First-principles data

With r²SCAN-L, we obtain for KRbH₂I₄ [#97] an E_mix (ref. KHI₂ and RbHI₂, both I4/mcm) of 1.979 meV/atom.